Relaxed structures from a DFT study of BCl3 adsorbed on fluorinated α-Al2O3(0001), with 5.1 terminal F and 5.1 bridging F per nm²

They can include metastable forms and reference structures, such as a clean host or a free molecule. Learned potentials proposed many of the starting structures, and made any amorphous part.

A slab (Al56BCl3F28O70), relaxed in r2SCAN+rVV10 with the first 42 atoms held:
158
Lattice="12.5758 0 0 -6.2879 10.891 0 0 0 32" pbc="T T F"
F 8.126 1.446 5.001
F 3.639 3.002 5.001
F -0.848 4.56 5
F 7.23 6.113 5.001
F 2.74 7.672 5
F -1.755 9.225 5
F 6.331 10.783 5
Al 0.031 0.167 6.603
Al 8.114 1.724 6.604
Al 3.624 3.28 6.603
Al -0.867 4.836 6.604
Al 7.217 6.391 6.604
Al 2.726 7.947 6.604
Al -1.766 9.503 6.603
F 8.436 0.029 7.319
F 3.944 1.585 7.319
F -0.547 3.14 7.318
F 7.538 4.697 7.318
F 3.046 6.253 7.318
F -1.444 7.808 7.318
F 6.639 9.364 7.318
O 11.106 0.622 7.385
O 1.325 1.072 7.357
O 6.614 2.178 7.385
O 9.409 2.628 7.357
O 2.123 3.734 7.385
O 4.918 4.184 7.357
O -2.368 5.29 7.385
O 0.427 5.74 7.357
O 5.716 6.846 7.385
O -4.065 7.295 7.357
O 1.225 8.402 7.385
O 4.02 8.852 7.357
O -3.267 9.957 7.385
O -0.472 10.407 7.357
Al 5.508 1.033 8.221
Al 1.017 2.589 8.221
Al 9.102 4.145 8.221
Al 4.61 5.701 8.221
Al 0.118 7.257 8.221
Al -4.372 8.813 8.221
Al 3.712 10.369 8.221
Al 2.663 0.47 8.542
Al 10.746 2.026 8.543
Al 6.256 3.582 8.542
Al 1.764 5.138 8.541
Al -2.728 6.693 8.543
Al 5.358 8.249 8.542
Al 0.867 9.805 8.542
O 4.29 0.108 9.467
O 6.814 0.523 9.488
O 9.609 0.9 9.469
O -0.203 1.666 9.468
O 2.32 2.083 9.484
O 5.12 2.455 9.464
O 7.883 3.222 9.467
O 10.407 3.637 9.487
O 0.626 4.012 9.466
O 3.389 4.779 9.464
O 5.916 5.195 9.486
O 8.712 5.567 9.468
O -1.101 6.334 9.468
O 1.423 6.75 9.488
O 4.221 7.124 9.467
O 6.984 7.889 9.468
O -3.068 8.306 9.489
O -0.27 8.68 9.468
O 2.493 9.445 9.469
O 5.017 9.861 9.489
O -4.761 10.235 9.468
Al 0.015 0.01 10.295
Al 8.097 1.567 10.298
Al 3.608 3.122 10.291
Al -0.885 4.677 10.294
Al 7.2 6.232 10.297
Al 2.71 7.789 10.295
Al -1.78 9.345 10.296
Al 5.377 1.032 10.823
Al 0.885 2.587 10.819
Al 8.964 4.141 10.823
Al 4.479 5.698 10.818
Al -0.013 7.254 10.821
Al -4.504 8.81 10.82
Al 3.579 10.366 10.822
O 11.154 0.514 11.63
O 1.102 0.93 11.649
O 3.855 1.693 11.631
O 6.672 2.068 11.62
O 2.17 3.626 11.627
O 4.693 4.045 11.636
O -2.322 5.182 11.627
O 0.204 5.597 11.649
O 5.763 6.739 11.63
O 8.289 7.153 11.65
O 1.273 8.295 11.63
O -3.218 9.853 11.633
O 8.358 0.139 11.658
O 9.19 2.485 11.652
O -0.625 3.251 11.652
O 7.452 4.803 11.655
O 2.968 6.363 11.65
O -1.526 7.921 11.65
O 3.798 8.709 11.652
O 6.562 9.474 11.652
O -0.693 10.268 11.658
Al 2.731 0.578 12.574
Al 10.814 2.125 12.58
Al 6.307 3.667 12.593
Al 1.834 5.233 12.575
Al -2.662 6.795 12.578
Al 5.425 8.348 12.579
Al 0.935 9.908 12.584
Al 12.461 0.006 12.89
Al 7.968 1.568 12.893
Al 3.49 3.113 12.883
Al -1.016 4.672 12.887
Al 7.067 6.223 12.89
Al 2.579 7.784 12.889
Al -1.914 9.348 12.891
O 6.865 0.432 13.746
O 2.373 1.979 13.732
F 5.061 2.555 13.708
O 10.456 3.532 13.735
O 5.958 5.087 13.738
O 1.473 6.64 13.732
O -3.018 8.204 13.736
O 5.064 9.755 13.733
F 9.535 1.011 13.812
O -0.421 1.521 13.763
O 7.667 3.082 13.768
F 0.549 4.124 13.808
O 3.171 4.628 13.758
F 8.637 5.684 13.8
O -1.324 6.187 13.758
F 4.142 7.233 13.811
O 6.765 7.742 13.763
F -0.344 8.781 13.796
O 2.271 9.299 13.767
F -4.839 10.348 13.806
O -2.219 10.873 13.769
Al 0.872 2.431 14.511
Al 8.958 3.99 14.518
Al 4.458 5.536 14.517
Al -0.028 7.085 14.509
Al -4.521 8.653 14.514
Al 3.565 10.207 14.517
Al 5.385 0.765 14.621
F 5.335 1.95 15.978
F 0.876 2.681 16.12
F 8.965 4.298 16.117
F 4.44 5.78 16.127
F -0.045 7.312 16.122
F -4.52 8.933 16.119
F 3.569 10.448 16.128
Cl -0.697 10.311 16.47
B 5.823 1.233 17.276
Cl 7.537 1.602 17.468
Cl 4.679 1.517 18.566

A slab (Al56BCl3F28O70), relaxed in r2SCAN+rVV10 with the first 42 atoms held:
158
Lattice="12.5758 0 0 -6.2879 10.891 0 0 0 32" pbc="T T F"
F 8.126 1.446 5.001
F 3.639 3.002 5.001
F -0.848 4.56 5
F 7.23 6.113 5.001
F 2.74 7.672 5
F -1.755 9.225 5
F 6.331 10.783 5
Al 0.031 0.167 6.603
Al 8.114 1.724 6.604
Al 3.624 3.28 6.603
Al -0.867 4.836 6.604
Al 7.217 6.391 6.604
Al 2.726 7.947 6.604
Al -1.766 9.503 6.603
F 8.436 0.029 7.319
F 3.944 1.585 7.319
F -0.547 3.14 7.318
F 7.538 4.697 7.318
F 3.046 6.253 7.318
F -1.444 7.808 7.318
F 6.639 9.364 7.318
O 11.106 0.622 7.385
O 1.325 1.072 7.357
O 6.614 2.178 7.385
O 9.409 2.628 7.357
O 2.123 3.734 7.385
O 4.918 4.184 7.357
O -2.368 5.29 7.385
O 0.427 5.74 7.357
O 5.716 6.846 7.385
O -4.065 7.295 7.357
O 1.225 8.402 7.385
O 4.02 8.852 7.357
O -3.267 9.957 7.385
O -0.472 10.407 7.357
Al 5.508 1.033 8.221
Al 1.017 2.589 8.221
Al 9.102 4.145 8.221
Al 4.61 5.701 8.221
Al 0.118 7.257 8.221
Al -4.372 8.813 8.221
Al 3.712 10.369 8.221
Al 2.663 0.47 8.542
Al 10.747 2.026 8.542
Al 6.256 3.582 8.543
Al 1.763 5.137 8.543
Al -2.727 6.693 8.542
Al 5.358 8.249 8.541
Al 0.866 9.805 8.543
O 4.289 0.11 9.469
O 6.813 0.526 9.489
O 9.611 0.901 9.468
O -0.202 1.666 9.469
O 2.322 2.082 9.489
O 5.119 2.456 9.468
O 7.883 3.22 9.468
O 10.408 3.635 9.487
O 0.626 4.011 9.469
O 3.39 4.777 9.468
O 5.914 5.194 9.485
O 8.713 5.566 9.464
O -1.099 6.335 9.466
O 1.424 6.749 9.487
O 4.22 7.124 9.466
O 6.983 7.891 9.464
O -3.067 8.307 9.485
O -0.271 8.68 9.468
O 2.492 9.446 9.468
O 5.016 9.862 9.488
O -4.762 10.236 9.467
Al 0.015 0.01 10.295
Al 8.1 1.566 10.295
Al 3.608 3.122 10.296
Al -0.887 4.679 10.296
Al 7.201 6.234 10.292
Al 2.709 7.789 10.293
Al -1.782 9.344 10.297
Al 5.376 1.03 10.821
Al 0.884 2.587 10.822
Al 8.97 4.144 10.823
Al 4.48 5.698 10.819
Al -0.017 7.254 10.823
Al -4.504 8.81 10.818
Al 3.58 10.366 10.82
O 11.154 0.516 11.629
O 6.662 2.073 11.633
O 2.171 3.625 11.631
O 7.45 4.805 11.633
O -2.309 5.18 11.616
O 2.968 6.363 11.65
O 5.765 6.737 11.627
O 8.287 7.158 11.636
O 1.271 8.294 11.628
O 3.797 8.709 11.648
O 6.561 9.475 11.65
O -3.22 9.85 11.63
O 8.355 0.142 11.65
O 1.103 0.93 11.653
O 3.866 1.695 11.654
O 9.188 2.489 11.657
O -0.626 3.25 11.658
O 4.695 4.042 11.65
O 0.208 5.597 11.65
O -1.529 7.915 11.656
O -0.694 10.264 11.651
Al 2.73 0.569 12.581
Al 10.813 2.129 12.584
Al 6.324 3.69 12.576
Al 1.832 5.238 12.579
Al -2.676 6.779 12.592
Al 5.428 8.344 12.576
Al 0.931 9.907 12.577
Al 12.46 0.005 12.888
Al 7.965 1.567 12.89
Al 3.478 3.117 12.892
Al -1.015 4.68 12.887
Al 7.086 6.224 12.886
Al 2.58 7.785 12.885
Al -1.916 9.335 12.89
O 6.862 0.423 13.736
O 2.368 1.977 13.738
O 10.456 3.55 13.749
O 5.966 5.092 13.735
F 8.672 5.671 13.702
O 1.475 6.646 13.734
O -3.023 8.2 13.738
O 5.068 9.752 13.73
F 9.539 1.003 13.794
O -0.426 1.52 13.765
F 5.041 2.568 13.811
O 7.659 3.09 13.765
F 0.553 4.126 13.805
O 3.174 4.634 13.762
O -1.314 6.191 13.765
F 4.147 7.239 13.798
O 6.767 7.74 13.759
F -0.346 8.794 13.808
O 2.27 9.3 13.759
F -4.84 10.346 13.81
O -2.219 10.854 13.762
Al 5.359 0.872 14.517
Al 0.866 2.432 14.514
Al 4.465 5.545 14.513
Al -0.025 7.1 14.514
Al -4.523 8.649 14.517
Al 3.567 10.198 14.508
Al 8.97 3.876 14.621
F 8.625 5.01 15.975
F 5.343 1.123 16.126
F 0.828 2.704 16.12
F 4.42 5.834 16.115
F -0.051 7.352 16.123
F -4.543 8.897 16.126
F 3.566 10.434 16.12
Cl 9.237 2.542 16.467
B 8.47 4.186 17.299
Cl 6.748 3.981 17.599
Cl 9.542 4.85 18.512

A slab (Al56BCl3F28O70), relaxed in r2SCAN+rVV10 with the first 42 atoms held:
158
Lattice="12.5758 0 0 -6.2879 10.891 0 0 0 32" pbc="T T F"
F 8.126 1.446 5.001
F 3.639 3.002 5.001
F -0.848 4.56 5
F 7.23 6.113 5.001
F 2.74 7.672 5
F -1.755 9.225 5
F 6.331 10.783 5
Al 0.031 0.167 6.603
Al 8.114 1.724 6.604
Al 3.624 3.28 6.603
Al -0.867 4.836 6.604
Al 7.217 6.391 6.604
Al 2.726 7.947 6.604
Al -1.766 9.503 6.603
F 8.436 0.029 7.319
F 3.944 1.585 7.319
F -0.547 3.14 7.318
F 7.538 4.697 7.318
F 3.046 6.253 7.318
F -1.444 7.808 7.318
F 6.639 9.364 7.318
O 11.106 0.622 7.385
O 1.325 1.072 7.357
O 6.614 2.178 7.385
O 9.409 2.628 7.357
O 2.123 3.734 7.385
O 4.918 4.184 7.357
O -2.368 5.29 7.385
O 0.427 5.74 7.357
O 5.716 6.846 7.385
O -4.065 7.295 7.357
O 1.225 8.402 7.385
O 4.02 8.852 7.357
O -3.267 9.957 7.385
O -0.472 10.407 7.357
Al 5.508 1.033 8.221
Al 1.017 2.589 8.221
Al 9.102 4.145 8.221
Al 4.61 5.701 8.221
Al 0.118 7.257 8.221
Al -4.372 8.813 8.221
Al 3.712 10.369 8.221
Al 2.663 0.47 8.542
Al 10.747 2.026 8.542
Al 6.255 3.582 8.544
Al 1.765 5.138 8.541
Al -2.728 6.693 8.544
Al 5.359 8.249 8.543
Al 0.866 9.805 8.543
O 4.289 0.11 9.467
O 6.813 0.526 9.487
O 9.61 0.901 9.466
O -0.203 1.667 9.465
O 2.322 2.081 9.484
O 5.118 2.455 9.466
O 7.881 3.224 9.469
O 10.405 3.639 9.489
O 0.627 4.012 9.464
O 3.392 4.778 9.465
O 5.916 5.194 9.491
O 8.711 5.568 9.472
O -1.102 6.334 9.469
O 1.424 6.749 9.486
O 4.223 7.123 9.466
O 6.986 7.887 9.472
O -3.068 8.303 9.489
O -0.272 8.679 9.467
O 2.493 9.445 9.467
O 5.017 9.861 9.486
O -4.762 10.233 9.465
Al 0.016 0.009 10.292
Al 8.098 1.567 10.294
Al 3.606 3.122 10.292
Al -0.883 4.678 10.295
Al 7.201 6.233 10.306
Al 2.711 7.789 10.291
Al -1.783 9.346 10.297
Al 5.373 1.03 10.821
Al 0.883 2.585 10.816
Al 8.969 4.144 10.825
Al 4.482 5.698 10.82
Al -0.015 7.255 10.819
Al -4.505 8.807 10.823
Al 3.579 10.366 10.819
O 8.355 0.14 11.65
O 11.151 0.516 11.626
O 1.099 0.931 11.64
O 6.66 2.071 11.628
O 9.185 2.486 11.649
O -0.627 3.253 11.647
O 2.17 3.625 11.619
O 4.696 4.04 11.648
O -2.322 5.186 11.637
O 0.203 5.598 11.646
O 2.969 6.364 11.643
O 5.767 6.737 11.637
O 1.273 8.296 11.625
O 3.799 8.71 11.646
O 6.556 9.473 11.645
O -3.217 9.847 11.627
O -0.695 10.265 11.648
O 3.861 1.692 11.65
O 7.459 4.809 11.664
O 8.291 7.151 11.663
O -1.525 7.918 11.656
Al 2.72 0.565 12.583
Al 10.814 2.127 12.575
Al 6.316 3.682 12.584
Al 1.831 5.237 12.567
Al -2.657 6.797 12.589
Al 5.426 8.351 12.582
Al 0.93 9.905 12.578
Al 12.459 0.008 12.884
Al 7.964 1.56 12.887
Al 3.472 3.112 12.883
Al -1.012 4.676 12.891
Al 7.071 6.23 12.911
Al 2.582 7.789 12.881
Al -1.916 9.342 12.893
O 6.857 0.42 13.732
O 2.363 1.978 13.731
O 10.455 3.533 13.726
O 3.162 4.628 13.745
O 5.949 5.091 13.745
O 1.478 6.642 13.718
O -3.023 8.201 13.747
O 5.063 9.759 13.731
F 9.53 1.014 13.804
O -0.424 1.523 13.757
F 5.039 2.569 13.801
O 7.654 3.075 13.76
F 0.55 4.124 13.799
F 8.631 5.661 13.848
O -1.311 6.193 13.771
F 4.148 7.241 13.794
O 6.77 7.754 13.774
F -0.346 8.795 13.798
O 2.272 9.302 13.757
F -4.829 10.358 13.756
O -2.219 10.858 13.762
Al 5.359 0.874 14.517
Al 0.865 2.429 14.517
Al 8.956 3.958 14.519
Al 4.437 5.542 14.507
Al -0.01 7.104 14.508
Al -4.518 8.664 14.541
Al 3.562 10.21 14.515
F 5.349 1.152 16.12
F 0.843 2.712 16.119
F 8.996 4.031 16.15
F 4.308 5.823 16.105
F 0.072 7.423 16.103
F -4.552 9.186 16.085
F 3.546 10.473 16.121
Cl 7.05 6.311 16.992
Cl -2.558 6.843 17.197
B 8.575 6.092 17.825
Cl 8.623 5.201 19.304

A slab (Al56BCl3F28O70), relaxed in r2SCAN+rVV10 with the first 42 atoms held:
158
Lattice="12.5758 0 0 -6.2879 10.891 0 0 0 32" pbc="T T F"
F 8.126 1.446 5.001
F 3.639 3.002 5.001
F -0.848 4.56 5
F 7.23 6.113 5.001
F 2.74 7.672 5
F -1.755 9.225 5
F 6.331 10.783 5
Al 0.031 0.167 6.603
Al 8.114 1.724 6.604
Al 3.624 3.28 6.603
Al -0.867 4.836 6.604
Al 7.217 6.391 6.604
Al 2.726 7.947 6.604
Al -1.766 9.503 6.603
F 8.436 0.029 7.319
F 3.944 1.585 7.319
F -0.547 3.14 7.318
F 7.538 4.697 7.318
F 3.046 6.253 7.318
F -1.444 7.808 7.318
F 6.639 9.364 7.318
O 11.106 0.622 7.385
O 1.325 1.072 7.357
O 6.614 2.178 7.385
O 9.409 2.628 7.357
O 2.123 3.734 7.385
O 4.918 4.184 7.357
O -2.368 5.29 7.385
O 0.427 5.74 7.357
O 5.716 6.846 7.385
O -4.065 7.295 7.357
O 1.225 8.402 7.385
O 4.02 8.852 7.357
O -3.267 9.957 7.385
O -0.472 10.407 7.357
Al 5.508 1.033 8.221
Al 1.017 2.589 8.221
Al 9.102 4.145 8.221
Al 4.61 5.701 8.221
Al 0.118 7.257 8.221
Al -4.372 8.813 8.221
Al 3.712 10.369 8.221
Al 2.663 0.47 8.543
Al 10.747 2.026 8.543
Al 6.256 3.582 8.542
Al 1.764 5.138 8.541
Al -2.728 6.693 8.543
Al 5.358 8.249 8.542
Al 0.866 9.805 8.542
O 4.29 0.108 9.468
O 6.814 0.523 9.487
O 9.609 0.9 9.469
O -0.203 1.665 9.469
O 2.32 2.082 9.485
O 5.119 2.455 9.464
O 7.884 3.223 9.466
O 10.407 3.638 9.487
O 0.627 4.012 9.466
O 3.389 4.78 9.464
O 5.916 5.195 9.486
O 8.712 5.568 9.468
O -1.101 6.334 9.467
O 1.423 6.75 9.488
O 4.221 7.125 9.467
O 6.984 7.889 9.469
O -3.068 8.306 9.489
O -0.27 8.68 9.468
O 2.493 9.445 9.469
O 5.017 9.861 9.489
O -4.762 10.235 9.468
Al 0.015 0.01 10.296
Al 8.096 1.567 10.296
Al 3.608 3.123 10.292
Al -0.884 4.677 10.293
Al 7.2 6.232 10.297
Al 2.71 7.789 10.295
Al -1.781 9.345 10.296
Al 5.376 1.032 10.823
Al 0.887 2.586 10.82
Al 8.965 4.142 10.823
Al 4.479 5.698 10.818
Al -0.013 7.254 10.82
Al -4.505 8.809 10.821
Al 3.579 10.366 10.822
O 11.154 0.513 11.631
O 3.857 1.693 11.634
O 6.673 2.068 11.616
O 2.172 3.625 11.627
O 4.694 4.046 11.636
O -2.322 5.182 11.628
O 0.204 5.598 11.648
O 2.968 6.363 11.65
O 5.763 6.738 11.63
O 1.273 8.295 11.63
O -3.219 9.852 11.633
O 8.357 0.138 11.658
O 1.103 0.93 11.651
O 9.191 2.486 11.65
O -0.625 3.251 11.65
O 7.454 4.803 11.656
O 8.289 7.152 11.651
O -1.525 7.921 11.651
O 3.798 8.709 11.653
O 6.561 9.474 11.654
O -0.693 10.268 11.658
Al 2.731 0.578 12.576
Al 10.815 2.126 12.579
Al 6.307 3.667 12.592
Al 1.835 5.232 12.576
Al -2.662 6.795 12.578
Al 5.425 8.348 12.581
Al 0.932 9.908 12.584
Al 12.461 0.005 12.892
Al 7.967 1.569 12.888
Al 3.492 3.112 12.886
Al -1.013 4.673 12.885
Al 7.067 6.223 12.89
Al 2.579 7.785 12.888
Al -1.916 9.346 12.891
O 6.863 0.438 13.75
O 2.373 1.98 13.735
F 5.078 2.559 13.703
O 10.458 3.534 13.735
O 5.96 5.088 13.739
O 1.474 6.64 13.73
O -3.019 8.202 13.736
O 5.063 9.756 13.738
F 9.536 1.014 13.805
O -0.42 1.522 13.762
O 7.668 3.079 13.765
F 0.554 4.127 13.798
O 3.174 4.628 13.759
F 8.637 5.682 13.808
O -1.323 6.188 13.759
F 4.142 7.234 13.81
O 6.764 7.743 13.762
F -0.342 8.782 13.794
O 2.268 9.299 13.765
F -4.84 10.347 13.812
O -2.222 10.869 13.765
Al 0.872 2.433 14.513
Al 8.958 3.988 14.514
Al 4.459 5.537 14.517
Al -0.026 7.086 14.509
Al -4.521 8.651 14.517
Al 3.561 10.211 14.514
Al 5.376 0.764 14.622
F 5.04 1.899 15.976
F 0.825 2.723 16.116
F 8.932 4.24 16.123
F 4.44 5.785 16.127
F -0.027 7.322 16.12
F -4.537 8.903 16.126
F 3.522 10.483 16.12
Cl -0.655 10.316 16.466
B 4.88 1.077 17.3
Cl 3.158 0.888 17.606
Cl 5.961 1.73 18.512

A slab (Al56BCl3F28O70), relaxed in r2SCAN+rVV10 with the first 42 atoms held:
158
Lattice="12.5758 0 0 -6.2879 10.891 0 0 0 32" pbc="T T F"
F 8.126 1.446 5.001
F 3.639 3.002 5.001
F -0.848 4.56 5
F 7.23 6.113 5.001
F 2.74 7.672 5
F -1.755 9.225 5
F 6.331 10.783 5
Al 0.031 0.167 6.603
Al 8.114 1.724 6.604
Al 3.624 3.28 6.603
Al -0.867 4.836 6.604
Al 7.217 6.391 6.604
Al 2.726 7.947 6.604
Al -1.766 9.503 6.603
F 8.436 0.029 7.319
F 3.944 1.585 7.319
F -0.547 3.14 7.318
F 7.538 4.697 7.318
F 3.046 6.253 7.318
F -1.444 7.808 7.318
F 6.639 9.364 7.318
O 11.106 0.622 7.385
O 1.325 1.072 7.357
O 6.614 2.178 7.385
O 9.409 2.628 7.357
O 2.123 3.734 7.385
O 4.918 4.184 7.357
O -2.368 5.29 7.385
O 0.427 5.74 7.357
O 5.716 6.846 7.385
O -4.065 7.295 7.357
O 1.225 8.402 7.385
O 4.02 8.852 7.357
O -3.267 9.957 7.385
O -0.472 10.407 7.357
Al 5.508 1.033 8.221
Al 1.017 2.589 8.221
Al 9.102 4.145 8.221
Al 4.61 5.701 8.221
Al 0.118 7.257 8.221
Al -4.372 8.813 8.221
Al 3.712 10.369 8.221
Al 2.663 0.47 8.542
Al 10.748 2.027 8.542
Al 6.256 3.582 8.542
Al 1.762 5.137 8.545
Al -2.727 6.693 8.542
Al 5.358 8.249 8.541
Al 0.866 9.804 8.543
O 4.29 0.11 9.468
O 6.813 0.527 9.488
O 9.612 0.9 9.468
O -0.202 1.666 9.47
O 2.322 2.082 9.488
O 5.12 2.456 9.467
O 7.883 3.219 9.466
O 10.408 3.635 9.488
O 0.625 4.01 9.471
O 3.39 4.778 9.468
O 5.913 5.195 9.484
O 8.714 5.566 9.463
O -1.1 6.334 9.468
O 1.423 6.749 9.488
O 4.22 7.124 9.467
O 6.982 7.892 9.462
O -3.066 8.307 9.484
O -0.271 8.679 9.469
O 2.493 9.445 9.468
O 5.016 9.861 9.489
O -4.762 10.237 9.467
Al 0.015 0.01 10.296
Al 8.102 1.566 10.292
Al 3.608 3.122 10.293
Al -0.888 4.679 10.303
Al 7.202 6.235 10.291
Al 2.709 7.789 10.293
Al -1.782 9.343 10.297
Al 5.378 1.031 10.819
Al 0.881 2.587 10.823
Al 8.969 4.143 10.823
Al 4.48 5.698 10.819
Al -0.019 7.251 10.825
Al -4.504 8.81 10.817
Al 3.582 10.367 10.819
O 8.354 0.14 11.645
O 11.158 0.514 11.632
O 3.869 1.695 11.65
O 6.662 2.074 11.633
O 2.17 3.625 11.63
O 4.695 4.041 11.649
O 7.447 4.806 11.628
O -2.31 5.174 11.621
O 5.763 6.739 11.627
O 8.286 7.161 11.631
O 1.272 8.293 11.63
O -3.217 9.85 11.628
O 1.104 0.93 11.652
O 9.187 2.488 11.653
O -0.628 3.246 11.668
O 0.206 5.594 11.653
O 2.968 6.363 11.651
O -1.53 7.914 11.657
O 3.798 8.711 11.653
O 6.562 9.476 11.65
O -0.692 10.265 11.651
Al 2.734 0.567 12.576
Al 10.809 2.124 12.594
Al 6.33 3.691 12.577
Al 1.828 5.237 12.578
Al -2.679 6.777 12.596
Al 5.431 8.344 12.575
Al 0.932 9.908 12.574
Al 12.468 0.005 12.89
Al 7.967 1.576 12.884
Al 3.481 3.119 12.885
Al -1.028 4.669 12.904
Al 7.084 6.226 12.884
Al 2.579 7.782 12.886
Al -1.915 9.333 12.89
O 6.872 0.425 13.737
F 9.556 0.986 13.747
O 2.377 1.974 13.729
O 5.964 5.092 13.727
F 8.666 5.686 13.678
O 1.474 6.643 13.736
O -3.022 8.202 13.741
O 5.074 9.75 13.739
O -0.419 1.516 13.778
F 5.044 2.568 13.808
O 7.668 3.093 13.768
O 10.445 3.531 13.772
F 0.55 4.121 13.815
O 3.171 4.632 13.761
O -1.314 6.191 13.764
F 4.143 7.237 13.808
O 6.766 7.741 13.759
F -0.344 8.795 13.807
O 2.271 9.296 13.765
F -4.834 10.344 13.803
O -2.213 10.854 13.76
Al 5.364 0.875 14.506
Al 0.882 2.43 14.51
Al 4.466 5.542 14.509
Al -0.027 7.098 14.513
Al -4.522 8.642 14.523
Al 3.568 10.206 14.487
Al 8.957 3.917 14.649
F 9.07 2.232 15.872
F 5.356 1.136 16.116
F 0.927 2.697 16.118
F 4.447 5.802 16.118
F -0.028 7.369 16.121
F -4.561 8.947 16.124
F 3.533 10.529 16.096
Cl 8.802 5.036 16.427
B 9.324 1.961 17.204
Cl 10.928 2.216 17.747
Cl 7.99 1.458 18.15

A slab (Al56BCl3F28O70), relaxed in r2SCAN+rVV10 with the first 42 atoms held:
158
Lattice="12.5758 0 0 -6.2879 10.891 0 0 0 32" pbc="T T F"
F 8.126 1.446 5.001
F 3.639 3.002 5.001
F -0.848 4.56 5
F 7.23 6.113 5.001
F 2.74 7.672 5
F -1.755 9.225 5
F 6.331 10.783 5
Al 0.031 0.167 6.603
Al 8.114 1.724 6.604
Al 3.624 3.28 6.603
Al -0.867 4.836 6.604
Al 7.217 6.391 6.604
Al 2.726 7.947 6.604
Al -1.766 9.503 6.603
F 8.436 0.029 7.319
F 3.944 1.585 7.319
F -0.547 3.14 7.318
F 7.538 4.697 7.318
F 3.046 6.253 7.318
F -1.444 7.808 7.318
F 6.639 9.364 7.318
O 11.106 0.622 7.385
O 1.325 1.072 7.357
O 6.614 2.178 7.385
O 9.409 2.628 7.357
O 2.123 3.734 7.385
O 4.918 4.184 7.357
O -2.368 5.29 7.385
O 0.427 5.74 7.357
O 5.716 6.846 7.385
O -4.065 7.295 7.357
O 1.225 8.402 7.385
O 4.02 8.852 7.357
O -3.267 9.957 7.385
O -0.472 10.407 7.357
Al 5.508 1.033 8.221
Al 1.017 2.589 8.221
Al 9.102 4.145 8.221
Al 4.61 5.701 8.221
Al 0.118 7.257 8.221
Al -4.372 8.813 8.221
Al 3.712 10.369 8.221
Al 2.663 0.47 8.542
Al 10.747 2.025 8.543
Al 6.256 3.581 8.542
Al 1.764 5.138 8.543
Al -2.726 6.694 8.541
Al 5.355 8.249 8.545
Al 0.867 9.804 8.543
O 4.287 0.111 9.465
O 6.814 0.526 9.485
O 9.611 0.899 9.469
O -0.202 1.666 9.469
O 2.321 2.083 9.49
O 5.119 2.456 9.467
O 7.883 3.221 9.466
O 10.407 3.638 9.487
O 0.629 4.011 9.469
O 3.39 4.778 9.47
O 5.915 5.193 9.486
O 8.714 5.568 9.464
O -1.1 6.332 9.466
O 1.425 6.748 9.489
O 4.217 7.122 9.471
O 6.983 7.89 9.467
O -3.069 8.307 9.485
O -0.269 8.679 9.466
O 2.493 9.445 9.47
O 5.016 9.861 9.489
O -4.763 10.237 9.468
Al 0.014 0.01 10.295
Al 8.099 1.563 10.295
Al 3.609 3.122 10.297
Al -0.882 4.678 10.294
Al 7.202 6.233 10.29
Al 2.705 7.79 10.305
Al -1.781 9.346 10.294
Al 5.376 1.029 10.818
Al 0.886 2.588 10.822
Al 8.972 4.141 10.817
Al 4.474 5.699 10.823
Al -0.014 7.254 10.824
Al -4.503 8.812 10.819
Al 3.574 10.363 10.826
O 11.152 0.515 11.633
O 6.663 2.069 11.624
O 9.189 2.484 11.648
O -0.629 3.251 11.65
O 2.174 3.627 11.637
O 4.696 4.042 11.649
O 7.462 4.808 11.64
O -2.32 5.185 11.627
O 5.763 6.739 11.627
O 8.288 7.154 11.646
O -1.534 7.92 11.633
O 1.278 8.286 11.629
O -3.22 9.851 11.629
O -0.696 10.271 11.638
O 8.351 0.133 11.658
O 1.102 0.932 11.655
O 3.866 1.696 11.652
O 0.204 5.599 11.653
O 2.965 6.358 11.668
O 3.797 8.706 11.654
O 6.56 9.476 11.652
Al 2.735 0.567 12.578
Al 10.811 2.129 12.578
Al 6.329 3.68 12.567
Al 1.827 5.235 12.595
Al -2.658 6.802 12.574
Al 5.421 8.35 12.577
Al 0.915 9.889 12.6
Al 12.46 0.005 12.89
Al 7.966 1.553 12.887
Al 3.486 3.119 12.893
Al -1.019 4.686 12.885
Al 7.076 6.231 12.879
Al 2.565 7.779 12.906
Al -1.901 9.338 12.889
O 6.859 0.424 13.741
O 2.377 1.974 13.741
O 7.668 3.077 13.748
O 10.455 3.54 13.737
O 5.975 5.083 13.715
O -3.022 8.204 13.73
F -0.328 8.798 13.718
O 5.066 9.755 13.736
F 9.536 1.015 13.807
O -0.424 1.521 13.769
F 5.047 2.567 13.803
F 0.567 4.109 13.764
O 3.181 4.63 13.783
F 8.64 5.678 13.791
O -1.323 6.207 13.758
O 1.463 6.636 13.77
F 4.141 7.232 13.817
O 6.763 7.742 13.759
O 2.277 9.3 13.768
F -4.841 10.349 13.81
O -2.218 10.855 13.762
Al 5.359 0.869 14.521
Al 0.872 2.433 14.495
Al 8.948 3.983 14.52
Al 4.49 5.542 14.508
Al -4.521 8.651 14.511
Al 3.565 10.21 14.515
Al -0.031 7.037 14.615
F -0.117 5.336 15.945
F -0.08 7.852 16.045
F 5.322 1.166 16.123
F 0.853 2.764 16.102
F 4.623 5.821 16.11
F -4.54 8.911 16.119
F 3.568 10.482 16.122
Cl 8.877 4.283 16.56
B 0.402 5.164 17.201
Cl 2.051 5.593 17.419
Cl -0.646 4.601 18.433
